Simulation summary

With r2SCAN, we obtain for TlGeP [P3m1] a calculated Eg of 0.0 eV.

Calculations on MgZrIrCo [F-43m] with MACE-MPA-0 (machine-learned potential) yield a bulk modulus K of 141 GPa.

Calculations on Li2BaGeSe2S2 [Fmm2, no. 42] with QSGW yield a calculated lowest direct bandgap of 3.911 eV.

Calculations on MoP [P-6m2] (+2.4% uniaxial strain along [1-100], other dimensions held) with HSE06 yield a frequency of the lowest Γ-point optical mode (negative values denote imaginary frequencies) of 401.3 1/cm.

Calculations on Hf3BN [R3m, no. 160] with PBEsol yield a frequency of the lowest Γ-point optical mode (negative values denote imaginary frequencies) of 86.13 1/cm, a phonon-limited in-plane resistivity ρab at 300 K of 39.98 μΩ cm, a phonon-induced electrical resistivity in the c direction at 300 K of 45.76 μΩ cm, a total EPC strength λ of 0.348 and a 300 K electron mean free path of 4.551 nm.

With r2SCAN, we obtain for Y2Pt3Zn [R-3m, no. 166] a formation enthalpy of -1.1 eV atom⁻¹.

With r2SCAN, we obtain for MgCo2B2 [I4/mmm] a lattice parameter along the a axis of 3.435 Å, a c of 8.157 Å, a ρ of 5.651 g/cm3 and an average distance from each atom to its closest neighbor of 2.108 Å.

With r2SCAN+rVV10, we obtain for Sc2RuNi [P4/mmm, no. 123] (at p = 5 GPa) an atomic volume of 15 Å^3/atom.

Calculations on CoRu3 [C2/m] with HSE12s yield a calculated Eg of 0.0 eV.

With LDA, we obtain for MgHgBeS3 [Imm2, no. 44] (-1.5% equibiaxial strain in (001)) an atomic volume of 20 Å^3/atom.

Calculations on Y2Au2SO3 [Pm] with PBEsol yield an isotropic shear modulus μ (Hill approximation) of 22.87 GPa, a Hill Young's modulus EH of 61.12 GPa, a maximum phonon frequency at Γ (simulation cell) of 564.6 1/cm, a Poisson's ratio (Voigt–Reuss–Hill average) of 0.336, a vL (polycrystal) of 3.458 km/s and a transverse elastic wave velocity in the polycrystal of 1.718 km/s.

With r2SCANh, we obtain for CrTiSi3C5 [P3m1, no. 156] (+0.5% equibiaxial strain in (0001)) a highest spin moment of any atom of 2.066 Bohr magnetons, an energy relative to the unstrained structure of 0.798 meV per atom and a mean in-plane stress (negative in compression) of 2.314 GPa.

With PBEsol, we obtain for Au2Ag3 [C2/m, no. 12] a θD from the mean sound velocity of 207.8 K.

With PBEsol, we obtain for MgGaTlSe2Te2 [C2, no. 5] ([001]–[010] shear strain: +4.5%) a frequency of the lowest Γ-point optical mode (negative values denote imaginary frequencies) of 46.97 1/cm.

With r2SCAN, we obtain for HgSiN2 [I-42d, no. 122] an isotropic shear modulus μ (Hill approximation) of 86.45 GPa, a Hill Young's modulus EH of 225.0 GPa, a second-order elastic constant C11 of 289.1 GPa, a second-order elastic constant C12 of 134.0 GPa and a second-order elastic constant C13 of 151.3 GPa.

With RPA@r2SCAN, we obtain for PtAlO2 [R-3m, no. 166] a formation enthalpy of -2.2 eV atom⁻¹.